Within r²SCAN+rVV10, an N atom (bonded to N) of intact adsorbed N2O on hydroxyl-covered monoclinic ZrO2(-111) with a bridging OH density of 4.5 × 10¹⁴ cm⁻² (surface concentration Γ = 0.75 nm⁻²) is found to have a length of the N–N bond of 1.12 Å and a z coordinate relative to the highest non-hydrogen atom of the slab without adsorbate of 2.1 Å. An In atom (bonded to 4 O; 3.63 Å from the defect) at an O vacancy holding one H (charge +1; as H on metal; the missing O was bonded to 3 In and 1 Ga; nearest metals In at 2.1 Å, In at 2.1 Å, Ga at 2.4 Å, In at 2.6 Å and In at 3.6 Å) in amorphous indium gallium oxide with an atomic In:Ga ratio of 3:1 was studied in r²SCAN (remark: not checked against measurements; a learned potential made the glass; without the cell's charged background, about 0.2 eV higher per unit of positive charge; with the core hole its sign may differ), where its initial-state In 1s core-level binding energy shift relative to the In average in the defect-free film equals 0.21 eV and its initial-state In 1s core-level binding energy shift relative to the same atom in the defect-free structure equals -0.05 eV. Within r²SCAN, vanadium at the hafnium position in zircon-type HfSiO4 (charge +1, atom: Hf with 8 O at 2.11 to 2.37 Å, 3.6 Å from the defect) is found to have a Hf Bader charge q (ground state) of 2.74 e and a defect-induced change in the Bader charge on hafnium of 0.00 e. diffusion of the pair of substitutional B and a vacancy on Si sites along the (110) twin boundary in MnP-type NiSi was studied in RPBE (remark: not checked against measurements; a path might leave an antisite behind), where its migration barrier along [001] equals 1.16 eV, its migration barrier along [1-10] equals 1.16 eV, its lowest-direction migration energy relative to bulk equals 0.38 eV and its migration barrier in the easiest direction minus the bulk's, plus the segregation energy equals -0.49 eV. Cr_Si in zinc-blende SiGe (ordered alloy, defect charge 0, spin quantum number 1, close to Td) was studied in DD-PBE0 on HSE06 geometries (remark: may be spin-contaminated), where its net spin magnetization summed over all Cr sites equals 3.18 electrons, its net spin magnetization summed over all Ge sites equals -0.84 electrons and its net spin magnetization summed over all Si sites equals -0.34 electrons. Within optB88-vdW on rev-vdW-DF2 geometries, an ordered monolayer of the carboxylic acid C3H6O2 (R-COOH → RCOO* + ½ H2, R = ethyl) on clean iridium (111) surface (remark: this kind of calculation missed its lab check) is found to have a grafting density σ with minimum energy per molecule (σ = 3.93, 4.49 or 5.24) of 4.49 molecules/nm². The band of the rock of CH3 bonded to In (the lower in wavenumber of 2 such; 3 modes per cell) at the reacting site after the step InMe3 → InMe2* + Me* on pristine Ru(0001) (in-plane cell area of 1.0 nm²) was studied in r²SCAN+rVV10 (remark: such values missed their lab check in r2SCAN+rVV10; the product may have lower forms), where its lowest harmonic normal-mode frequency within the band equals 616 cm^-1 and its upper end of the band's harmonic frequency range equals 672 cm^-1. Within RPBE//rev-vdW-DF2, the reaction MoH2Cp2* → MoH2(cyclo[CCHCHCHCH])(Cp)* + H* on Mo(321) precovered with 1.8 (Cp) per nm² (in-plane cell area 1.67 nm²) (remark: any barrier to entering the layer is left out) is found to have an ETS relative to the gas-phase reactant of 0.52 eV. Within HSE06 ΔSCF on r²SCAN+rVV10 geometries, a surface Hf atom (bonded to 6 O, and to F of the adsorbate; 1.3 Å below the adsorbate-free surface's top heavy atom; one of 2 alike) beside intact adsorbed BF3 on pristine monoclinic HfO2(-111) (surface concentration Γ = 0.76 nm⁻²) (remark: its lab check passed, but had no case like this; less sure for a transition metal in a compound) is found to have a Hf 4f7/2 core-level shift with respect to the substrate line of 0.27 eV. Reacted EtSH (split into C2H5S (on Y) and H (on O)) on fluorinated bixbyite Y2O3(111), with 3.1 bridging F per nm² (coverage 0.52 per nm²) was studied in r²SCAN on r²SCAN+rVV10 geometries (remark: other products may be lower), where its ΔE_vac (adsorbate-covered minus adsorbate-free surface) equals -0.07 eV. 3C-SiC:Be (F-43m, 1.56% of Si sites, [Be] = 7.6×10²⁰ cm⁻³) (ordered neutral dopants, r2SCAN lattice parameters of the pristine host, site symmetry 3m, spin-orbit coupling neglected) was studied in r²SCAN (remark: not checked against measurements; another form is close in energy, and other methods may prefer it), where its Fermi level position below the valence band maximum of the undoped host at the same hole concentration with a jellium background equals 0.096 eV. GaMe3 adsorbed on β-Si3N4(10-10) with 4.5 NH2 and 4.5 NH per nm² (undissociated, 0.76 molecules/nm²) was studied in r²SCAN+rVV10 (remark: not checked against measurements), where its E_ads (negative for stable adsorption) equals -1.21 eV. Within DD-RSH-CAM, Si_O in ZnO (remark: the host's gap may be too wide) is found to have a (4+/2+) thermodynamic transition level below the conduction band edge of 0.89 eV. An O atom (bonded to Mo; one of 2 alike) of intact adsorbed MoO2Cl2 on AlN(10-10) surface with every topmost Al capped by one OH and every topmost N by one H (surface concentration Γ = 1.08 nm⁻²) was studied in PBEsol ΔSCF on r²SCAN+rVV10 geometries (remark: its lab check passed, but had no case like this; the surface is metastable, as it has a lower form), where its EB(O 1s) (adsorbate-free surface E_vac = 0, calibrated to one experimental line) equals 535.76 eV. interstitial oxygen near the interface between amorphous HfO2 and the underlying amorphous Al2O3 (4.4 Å from interface 2 in a-HfO2, coordinated by 1 Hf and 2 O in the +2 charge state and by 3 Hf in the -2 charge state) was studied in HSE06 (remark: one site in one model; a metastable level; not converged with the cell's size; this method missed its lab check), where its thermodynamic transition level ε(0/-1) relative to the valence band maximum of amorphous HfO2 equals 1.90 eV, its thermodynamic transition level (0/-1), energy below the conduction band minimum of amorphous HfO2 equals 3.66 eV, its thermodynamic transition level ε(0/-1) relative to the valence band maximum of amorphous Al2O3 equals 1.64 eV and its thermodynamic transition level (0/-1), energy below the conduction band minimum of amorphous Al2O3 equals 3.80 eV. Within r²SCAN, an O atom (bonded to 3 Ga; 3.09 Å from the defect) at an O vacancy with one H 2.5 Å away (charge -1; as H on metal; the missing O was bonded to 3 Ga; the metals nearest to the vacant site are Ga at 1.1 Å, Ga at 1.6 Å, Ga at 2.5 Å, Ga at 3.1 Å and Ga at 3.4 Å) in amorphous Ga2O3 (a-Ga2O3) (remark: such values missed their lab check; a learned potential made the glass; metals trap two of the electrons) is found to have a NQCC C_Q for ¹⁷O of 5.71 MHz and an asymmetry parameter η of the electric field gradient tensor of 0.27. the surface reaction CH2CH_ads → CH2C_ads + H_ads on Ti5Si3(0001), Si/Ti termination was studied in RPBE//rev-vdW-DF2 (remark: not checked against measurements; the program warned about an electronic state; an adsorbed atom has sunk below the surface), where its surface reaction energy ΔE, each adsorbate in its own cell equals -0.43 eV. gaseous AsCl2(NHtBu) (name: (tert-butylamino)dichloroarsine) was studied in binary-encounter-Bethe (BEB) theory on G0W0 levels//ωB97X-D3(BJ) (remark: not checked against measurements), where its total cross section for ionization by electron impact at 10 eV equals 0.0484 Å², its total cross section for ionization by electron impact at 12 eV equals 0.739 Å², its total cross section for ionization by electron impact at 15 eV equals 3.45 Å², its total cross section for ionization by electron impact at 20 eV equals 9.15 Å², its total cross section for ionization by electron impact at 30 eV equals 17.2 Å² and its total cross section for ionization by electron impact at 50 eV equals 23.5 Å². An O atom (bonded to 4 In; 2.69 Å from the defect) at an O vacancy holding one H (charge +1; as H on metal; the missing O was bonded to 4 In; nearest metals In at 2.1 Å, In at 2.2 Å, In at 2.2 Å, In at 2.4 Å and In at 3.8 Å) in amorphous indium zinc oxide with an atomic In:Zn ratio of 5:1 was studied in r²SCAN (remark: such values missed their lab check; a learned potential made the glass; includes a lasting rearrangement of the glass), where its NQCC C_Q for ¹⁷O equals -2.35 MHz and its asymmetry parameter η of the electric field gradient tensor equals 0.55. Within optB88-vdW//rev-vdW-DF2, breakdown of CH3C(CH)O already adsorbed on platinum (111) into CH3CO* and CH* (remark: the same calculation in rev-vdW-DF2 missed its lab check) is found to have a forward activation barrier from the adsorbed reactant of 0.90 eV. gaseous GaCl2(StBu) (name: (tert-butanethiolato)dichlorogallium) was studied in binary-encounter-Bethe (BEB) theory on G0W0 levels//ωB97X-D3(BJ) (remark: not checked against measurements), where its Maxwellian electron-impact ionization rate coefficient at Te = 2 eV equals 5.1e-16 m³/s, its Maxwellian electron-impact ionization rate coefficient at Te = 3 eV equals 4.6e-15 m³/s, its Maxwellian electron-impact ionization rate coefficient at Te = 5 eV equals 3.2e-14 m³/s and its Maxwellian electron-impact ionization rate coefficient at Te = 10 eV equals 1.7e-13 m³/s. Mo_i in α-Al2O3 (R-3c) (spin state with total moment 1 μB for defect charge +5 and 2 μB for defect charge +4) was studied in r²SCAN (remark: the same atoms are lower as another defect; an unsure charge correction; one charge would lose its carrier to a band), where its configuration coordinate displacement ΔQ for the +5/+4 transition equals 0.94 amu^½ Å and its peak atomic displacement for the +5/+4 charge-state pair equals 0.08 Å. An O atom (bonded to 2 In and 2 Zn; 3.85 Å from the defect) at an O vacancy with one H 2.7 Å away (charge -1; as H on metal; the missing O was bonded to 1 In and 2 Zn; the metals nearest to the vacant site are Zn at 1.2 Å, Zn at 1.8 Å, In at 2.3 Å, Ga at 2.9 Å and Ga at 2.9 Å) in amorphous InGaZnO4 (a-InGaZnO4) was studied in r²SCAN (remark: such values missed their lab check; a learned potential made the glass; metals trap two of the electrons, and in HSE06 such forms are almost never as stable as charge +1), where its NQCC C_Q for ¹⁷O equals 3.49 MHz and its asymmetry parameter η of the electric field gradient tensor equals 0.32. Within HSE06 (relaxed in HSE06), one F atom replacing one O atom in amorphous In-Zn oxide (In:Zn atomic ratio 2:1) (at an O site with original In–O bond lengths of 2.05, 2.10, 2.20 and 2.34 Å) (remark: a learned potential made the glass; not checked against measurements; one site in one model) is found to have a Fermi level, counted upwards from the conduction band minimum, at which the ion takes two electrons and parts into a neutral O vacancy and a distant ion (charge +1) of 0.83 eV. the gas-phase ion-pair formation e⁻ + YCl2(OSiMe3) → YCl2⁺ + OSiMe3⁻ + e⁻ was studied in B2GP-PLYP-D3(BJ)//ωB97X-D3(BJ) (remark: not checked against measurements), where its thermochemical threshold Eth(0 K) equals 9.53 eV. Vanadium at the silicon position complexed with hydrogen in an interstitial position in 4H-SiC (4H polytype, charge 0, spin 1, on the quasi-cubic site of Si, about Cs symmetry, nucleus: Si with 4 C at 1.84 to 1.89 Å, 3.12 Å from the atom with the most spin, mean of 2 alike) was studied in HSE06, where its atomic spin population (Voronoi partitioning) equals 0.005 electrons, its PAW-sphere s spin population of the atom equals 0.001 electrons and its PAW-sphere p spin population of the atom equals 0.002 electrons. Within DLPNO-CCSD(T)/CBS//B3LYP-D4 plus ωB97M-V/SMD solvation, Si-C bond rupture in the Si(OH)3-C2H5 model cluster by HF2⁻(aq), representing a pristine or plasma-processed low-k film (3 extra explicit water molecules, etchant 1 M, non-lowest alternative pathway, dissociative route) (remark: this method missed its lab check; rough, as a constrained structure stands in for a saddle) is found to have a Gibbs free energy of activation ΔG‡ at 25 °C for the greatest climb from the reactants or any previously reached minimum of 199.7 kJ mol⁻¹. Within r²SCAN+rVV10, CoCp2 adsorbed on bare GaAs(110) (undissociated, 0.74 molecules/nm²) is found to have a shortest C_ads–Ga_surf bond distance of 2.31 Å, a maximum adsorption-induced Co–C bond length change of 0.089 Å and a largest Δd(C-C) on adsorption of 0.038 Å. C on O's site next to N on O's site in alpha-quartz SiO2 (P3221) (in its lowest form at each charge) was studied in HSE06 (remark: depends on the cell's size; not checked against measurements), where its pressure derivative of the (+1/0) level position above the valence-band maximum equals 47 meV/GPa and its pressure coefficient of EC − ε(+1/0) equals 58 meV/GPa. Within r²SCAN, V_Si–H_i in zircon-type ZrSiO4 (charge -3, C1 but nearly Cs symmetry, atom: the defect's H, with 1 O as neighbours) is found to have a H···O distance to the nearest acceptor that the O–H bond points toward of 2.03 Å, an oxygen–oxygen distance from the donor to the closest acceptor that its O–H bond points towards of 2.89 Å and an O-H···O angle to the nearest acceptor that the O-H bond points toward of 144 degrees. Within LDA on r²SCAN+rVV10 geometries, a zero-bias junction of FE HfO2(001) (Pca2_1) with N-terminated HfN(111) on both sides (NaCl-type HfN strained onto a film of 8 cation planes, sharp-interface monodomain model, polarization relative to the cubic CaF₂-type structure) (remark: the same calculation in r2SCAN+rVV10 missed its lab check; the electrode is strained by up to 5.8%; an electrode reconstructed; includes any change in the interface's bonding) is found to have a change in the interfacial barrier EC − EF on ferroelectric switching (P away from minus toward the electrode) of -0.29 eV. the gas-phase dissociation Hf(NMe2)(OH)⁺ → Hf(OH) + NMe2⁺ (rearranged) was studied in ωB97M-V//ωB97X-D3(BJ) (remark: not checked against measurements), where its reaction energy for dissociation at 0 K equals 3.43 eV.